First-principles data

SiO2(101) (α-cristobalite, single SiOH: 4.9 nm⁻²), C atom (in C4H10AlO4; bonded to 2 H, O and Al) of the adsorbed product of the step O-AlMe(OiPr)* + O3 → O-Al(OiPr)(CH2-OOOH)* (earlier: AlMe2(OiPr) monomer binds at O-H and loses Me as CH4), surface coverage 0.61 nm⁻²
functional: HSE06 ΔSCF on r2SCAN+rVV10 geometries
remark: not checked against measurements; the product may have lower forms
ΔE_B(C 1s) relative to gaseous Me2AlOiPr (reference C bound to 3 H and Al): 1.55 eV

gaseous Mo(PhEt)2, PhEt: ethylbenzene
functional: ωB97M-V//PBE0-D3(BJ)
spin multiplicity of the lowest-energy spin state: 1

NiAl [Pm-3m], free-standing 3.04 nm thick (110) film, 15 atomic layers, with 8.6 N atoms/nm² adsorbed in an ordered layer on the top face
functional: RPBE on rescaled r2SCAN geometries
remark: this method missed its lab check on elements' work functions
average work function of the top and bottom surfaces: 5.15 eV

aqueous cleavage of the Si-N bond of Si(OH)3-NHSiH3 (a cluster model of silicon nitride) by HO2⁻ (keeping its O-O bond), explicit solvation by 3 further H2O, 1 mol dm⁻³ etchant, by an associative mechanism
functional: ωB97M-V/SMD//B3LYP-D4
remark: this method missed its lab check
Gibbs free energy of the third intermediate (adduct) relative to the separated reactants at 25 °C: 19.0 kJ/mol
free energy of the product complex with respect to the isolated reactants at 25 °C: -24.0 kJ/mol

4H-SiC, W at an interstitial site, 4H polytype, charge +1, spin 1/2, about C3v symmetry, nucleus: Si with 4 C at 1.83 to 1.88 Å, 3.99 Å from the atom with the most spin, mean of 3 alike
functional: PBEsol on HSE06 geometries
remark: the isotropic part lacks core polarization
Fermi-contact hyperfine coupling a for silicon-29: 0.96 MHz
anisotropic ²⁹Si hyperfine constant b (A∥ = a + 2b): -0.45 MHz

Sc substituting for Al at the coincidence interface of Al3Sc(111) with two sheets of graphene, 0.87 nm² of interface per antisite defect, lattices rotated 30° and matched at 3:16 surface cells, imposed graphene strains 1.8% and 1.8%
functional: r2SCAN+rVV10
remark: not checked against measurements; an idealized interface, with no sites tried inside the graphene
E_seg^FS, antisite from bulk Al3Sc to the Al3Sc fracture surface (negative = binding): -0.63 eV

gas-phase dissociative ionization e⁻ + YCl2(SMe) → YCl2 + SMe⁺ + 2 e⁻
functional: r2SCAN-D4//ωB97X-D3(BJ)
remark: not checked against measurements
thermochemical reaction threshold ΔE(0 K): 12.78 eV

amorphous Si3N4 with 4.3×10¹⁴ cm⁻² NH2 and 4.3×10¹⁴ cm⁻² NH, reaction RuO4 → RuO4* (in which the surface's Si-N bond parts) at a full inhibitor layer of 1,2,4-triazole (bound by triazole + NH2* → C2H2N3* + NH3; 3.4 per nm²), less one molecule per cell,, surface cell area 1.16 nm², p = 10 Pa
functional: transition-state theory on optB88-vdW//r2SCAN+rVV10
remark: not checked against measurements; from a constrained structure, not a true saddle; its edge-sharing tetrahedra may be unusually reactive; one patch of a glass that a learned potential made; the final products' energy is unknown; the slab has a lower form; with estimated vibrations
log10 of net reaction events per site per second at 150 °C, disregarding competing reactions: -33.8
log10 of net reaction events per site per second at 250 °C, disregarding competing reactions: -27.2
log10 of net reaction events per site per second at 350 °C, disregarding competing reactions: -22.6